Simulation summary

Compound & Space group & Functional & Remark & Result \\
\hline
CsK$_2$Au$_3$ & P4/mmm & DFT (r2SCAN) & - & minimum K–Au interatomic distance 3.38 angstrom; minimum Cs–Au interatomic distance 3.69 angstrom \\
Rh$_5$GeB$_2$ & Immm & DFT (r2SCAN) & - & single-crystal elastic constant C11 262 GPa; single-crystal elastic constant C12 158 GPa; single-crystal elastic constant C13 234 GPa; single-crystal elastic constant C22 472 GPa; single-crystal elastic constant C23 154 GPa; single-crystal elastic constant C33 298 GPa \\
AgGaAl$_{14}$ & Amm2 & DFT (r2SCAN) & - & mean atomic volume 16 Å³ per atom \\
Pd$_2$CuGe$_4$ & R-3m & DFT (r2SCAN) & - & density of states at the Fermi energy 0.34 per eV per atom \\
SrPtZn$_{11}$ & C2/m & DFT (r2SCAN) & - & spectral extent of optical hyperbolicity 0.00 eV; interband ε$_2$ averaged over 800–2500 nm 57 \\
Rb$_2$Na$_3$ReO$_6$ & C2/m & DFT (r2SCAN) & - & mean atomic volume 15 Å³ per atom \\
Cu6InSn & Pmm2 & DFT (r2SCAN) & - & E$_f$ 0.0 eV atom⁻¹ \\
C$_{40}$H$_{24}$F$_4$N$_2$O$_8$Ru$_2$ & P-1 & r²SCAN+rVV10 & - & mean atomic volume 12 Å³ per atom \\
Mg$_4$RuIrGe$_2$ & P-6m2 & DFT (r2SCAN) & - & density of states at the Fermi energy 0.51 per eV per atom \\
Mn$_5$Ti$_3$O$_{16}$ & Cm & r²SCAN+U & - & effective electron mass at 2° to the a direction 1.7 m_0; electron effective mass along b 2.8 m_0; electron effective mass at 2° from c* 16 m_0 \\
Au$_2$ScO$_4$ & C2/c & DFT (r2SCAN) & - & single-crystal elastic constant C11 254 GPa; single-crystal elastic constant C12 121 GPa; single-crystal elastic constant C13 140 GPa; single-crystal elastic constant C22 222 GPa; single-crystal elastic constant C23 116 GPa; single-crystal elastic constant C33 261 GPa \\
AuSnF6 & P-1 & r²SCAN+rVV10 & - & highest spin moment in any atom-centred sphere 0.62 μ_B \\
ScZrNi$_4$In$_2$ & P-6m2 & DFT (r2SCAN) & - & 5s-projected electron count per In site in the occupied bands 1.2; indium 5s band centre (filled states only, Fermi level at zero) -6.39 eV; 5p-projected electron count per In site in the occupied bands 2.5; indium 5p band centre (filled states only, Fermi level at zero) -2.98 eV \\
La$_6$BiTe$_5$ & C2/m & r²SCAN+rVV10 & - & single-crystal elastic constant C11 94.7 GPa; single-crystal elastic constant C12 32.5 GPa; single-crystal elastic constant C13 50.4 GPa; single-crystal elastic constant C22 95.2 GPa; single-crystal elastic constant C23 51.2 GPa; single-crystal elastic constant C33 76.1 GPa \\
Tc2Al & I4/mmm & DFT (r2SCAN) & - & absolute value of eQV_zz/h at the aluminum nucleus 2.02 MHz; highest NQR transition frequency for Al 0.605 MHz \\
Nb$_4$NiSi & P4/mcc & DFT (r2SCAN) & - & mean atoms-in-molecules (AIM) basin volume for Nb 16.1 Å³; mean atoms-in-molecules (AIM) basin volume for Ni 14.5 Å³; mean atoms-in-molecules (AIM) basin volume for Si 16.6 Å³ \\
C10H9BrO5 & P-1 & r²SCAN+rVV10 & - & average Bader charge of C 0.51 e; average Bader charge of H 0.08 e; average Bader charge of O -1.15 e; average Bader charge of Br -0.02 e \\
YZrGa & I4/mmm & DFT (r2SCAN) & - & mean local plus induced spin moment per Y atom 0.20 μ_B; mean local plus induced spin moment per Zr atom 0.21 μ_B \\
Mn$_7$Fe$_3$ & P2$_1$ & DFT (r2SCAN) & - & E$_f$ 0.1 eV atom⁻¹ \\
SrTcF$_6$ & R-3m & DFT (r2SCAN) & - & minimum Tc–F interatomic distance 1.94 angstrom; minimum Sr–F interatomic distance 2.66 angstrom \\
Mg$_{12}$PdIn$_3$ & P4/mmm & DFT (r2SCAN) & - & ε$_2$^inter(3 eV) 6.5; ε$_2$^inter(5 eV) 1.4 \\
BaSr$_2$Cu$_2$ & P4/mbm & DFT (r2SCAN) & - & mean atoms-in-molecules (AIM) basin volume for Ba 41.5 Å³; mean atoms-in-molecules (AIM) basin volume for Sr 25.4 Å³; mean atoms-in-molecules (AIM) basin volume for Cu 36.5 Å³ \\
α-CsSO$_2$F & - & DFT (r2SCAN) & - & minimum S–O interatomic distance 1.47 angstrom; minimum S–F interatomic distance 1.76 angstrom; minimum Cs–O interatomic distance 3.11 angstrom \\
SnGeS4 & C2/m & r²SCAN+rVV10 shifted to the HSE06 gap & - & theoretical onset energy in excess of the band gap E$_g$ 0.45 eV; direct absorption onset at α = 10 μm⁻¹ 2.76 eV; optical absorption coefficient for vertical transitions at a wavelength of 589 nm 0.54 per μm; ideal solar cell efficiency η (thickness L = 0.5 μm, direct absorption) 15.0 % \\
Rb2TlInF6 & Fm-3m & DFT (r2SCAN) & - & energy above the convex hull 31 meV per atom; E$_{coh}$ 3.84 eV atom⁻¹; mass per unit volume 4.92 g/cm³; spin-orbit-corrected formation energy per atom -2.700 eV atom⁻¹ \\
NbFe$_2$Pd$_9$ & P4/mmm & DFT (r2SCAN) & - & minimum Fe–Pd interatomic distance 2.69 angstrom; minimum Nb–Pd interatomic distance 2.75 angstrom; Pd–Pd nearest-neighbor distance 2.75 angstrom \\
Sc$_2$NiGe & P2$_1$/m & DFT (r2SCAN) & - & density of states at the Fermi energy 0.17 per eV per atom \\
Sc$_3$AuZn$_8$ & R3m & DFT (r2SCAN) & - & Drude plasma frequency 2.97 eV; v$_F$,rms 3.46 ×10⁵ m/s; λ × ρ$_0$ 20.5 ×10⁻¹⁶ Ω m²; ω$_p$,min 2.70 eV; ħω_p (max) 3.10 eV; ρ$_{0λ}$ along the best axis 18.4 ×10⁻¹⁶ Ω m² \\
Rb$_2$NpI$_5$Cl & I4mm & r²SCAN+rVV10 shifted to the HSE06 gap & - & n$_o$(589 nm) 2.15; RI at 589 nm (along c) 2.17 \\
CdZnTe2 & P3m1 & r²SCAN+rVV10 & - & mean atomic volume 31 Å³ per atom \\
Ba$_2$Sr$_2$PdAu$_2$ & C2/m & DFT (r2SCAN) & - & single-crystal elastic constant C44 13.4 GPa; single-crystal elastic constant C55 7.2 GPa; single-crystal elastic constant C66 9.2 GPa; single-crystal elastic constant C15 -4.0 GPa; single-crystal elastic constant C25 1.9 GPa; single-crystal elastic constant C35 3.8 GPa \\
La2Ga5Al & Amm2 & DFT (r2SCAN) & metallic, and in good metals electrons carry most of the heat & Pugh's ductility index (B/G) 1.55; longitudinal sound velocity v$_L$ 4.54 km/s; shear-wave speed c$_s$ 2.67 km/s; v$_m$ 2.96 km/s; Debye temperature T$_D$ 316 K; minimum lattice thermal conductivity 0.71 W/(m K) \\